Simulation summary

In₅N₂PSb₂ (No. 44) / r2SCAN / E_f 0.0 eV/atom
MgSiP₂ (No. 8) / HSE06 (remark: doubtful: it includes the strain energy of another functional's geometry) / E_f -0.4 eV/atom
BaYTe2 (P4/mmm) / PBEsol / E_f -1.4 eV/atom
HgZn₃Se₂Te₂ (No. 156) / r2SCAN / E_f -0.5 eV/atom
scandium nitride (Sc₂N) (No. 166) / r2SCAN+SOC / E_f -1.4 eV/atom
SnSi₄C₅ (No. 160) / AM05 (remark: doubtful: it includes the strain energy of another functional's geometry) / E_f 0.1 eV/atom
copper mercury aluminum sulfide (CuHg₂AlS₄) (No. 121) / HSE06 / E_f -0.6 eV/atom
strontium calcium mercury phosphide (SrCaHgP₂) (No. 36) / r2SCAN / E_f -1.0 eV/atom
intermetallic TaNbRh₄Al₆ (No. 139) / optB86b-vdW / E_f -0.8 eV/atom
ZrSn5O3 (P31m) / r2SCAN / E_f -1.0 eV/atom
In₅GaAs₂Sb₄ (No. 5) / LDA / E_f -0.1 eV/atom
Ba₃GeS₄O (No. 160) / r2SCAN / E_f -2.0 eV/atom
niobium vanadium carbide (NbVC) (No. 65) / PET-MAD-S 1.6 (machine-learned potential) / E_f -0.5 eV/atom
Hg4SSe2Te (Cmmm) / r2SCAN / E_f -0.1 eV/atom
SrLuCuS3 (Cmcm) / PBEsol / E_f -1.7 eV/atom
NbMoAgAl5 (Pmm2) / rMS-RPBEl / E_f -0.3 eV/atom